Simulation summary

crystal & system & theory & remark & In 1s BE shift (initial state only) vs. mean In BE of the defect-free film [eV] & defect-induced initial-state shift in the In 1s binding energy of the same atom [eV] \\
\hline
low-density a-InGaZnO4 model with ρ = 5.24 g·cm⁻³ & In atom (bonded to 5 O; 3.49 Å from the defect) at an O vacancy holding two H (charge +2; as one H on metal and a hydroxyl; the missing O was bonded to 2 Ga and 1 Zn; nearest metals Ga at 1.9 Å, Ga at 1.9 Å, Zn at 2.6 Å, In at 3.6 Å and Ga at 3.8 Å) & r²SCAN & not checked against measurements; a learned potential made the glass; without the cell's charged background, about 0.2 eV higher per unit of positive charge; with the core hole its sign may differ & -0.10 & -0.14 \\